Task: estimate the r2SCAN result for P_i in monoclinic TaMoC (space group C2/m).
Answer: relaxation volume Ω_rel of an interstitial phosphorus atom 14.5 Å^3 and P-induced change in net cell magnetic moment (one atom added) 0.00 Bohr magnetons

Task: estimate the r2SCAN result for triclinic Rb8Li8Mg7MoO16 (space group P1).
Answer: bulk elastic modulus 54 GPa

Task: estimate the DD-r2SCANH with spin-orbit coupling result for tetragonal ZnBeTe2 (space group P-4m2).
Answer: calculated band gap 2.51 eV

Q: What does HSE06 give for CaGeN (space group P-3m1)?
A: The calculated band gap is 0.00 eV.

Q: What does r2SCAN+rVV10 give for monoclinic CrGa31Sb24As8 (space group Cm) (remark: the magnetic order is undecided)?
A: The net spin moment is 0.00 μ_B/atom.

Q: What does r2SCAN+rVV10 give for rhombohedral MgHfBr6(01-12) (space group R-3)?
A: The E_surf is 0.23 J/m².

Q: What does r2SCAN give for rhombohedral ordered YSe0.5S0.5 (space group R3m)?
A: The E_form is -2.15 eV per atom.

Q: What does r2SCAN give for hexagonal Lu3Ni2Ga4 (space group P-6)?
A: The net spin moment is 0.00 μ_B/atom.

Q: What does r2SCAN give for TiCd5 (space group Cmmm)?
A: The shear modulus is 30 GPa and the modulus of elasticity is 78 GPa.

Q: What does G0W0 from r2SCAN (with r2SCAN's spin-orbit coupling added) give for cubic CdIn2S4?
A: The calculated lowest direct energy gap at the G0W0 level including spin–orbit interaction is 2.56 eV and the calculated energy difference between the lowest direct and fundamental quasiparticle gaps (G₀W₀ including spin–orbit coupling) is 0.14 eV.

Task: estimate the r2SCAN result for the (331) surface of Li2NiSi (space group F-43m) (no spin).
Answer: E_surf 1.03 J/m²

Task: estimate the r2SCAN result for hexagonal GdZnGa (space group P6_3/mmc).
Answer: net spin moment 2.48 μ_B/atom

Task: estimate the r2SCAN result for monoclinic Nb15VN20 (space group Cm).
Answer: bulk elastic modulus 280 GPa

Q: What does r2SCAN give for monoclinic BaRh2Si9 (space group C2/c)?
A: The E_form is -0.39 eV per atom.

Task: estimate the r2SCAN result for rhombohedral Sc2Zn16Ge (space group R3m).
Answer: E_form -0.19 eV per atom

Q: What does r2SCAN+U give for triclinic Li9Mn7O16 (space group P-1)?
A: The formation energy of a surface O vacancy is 3.30 eV.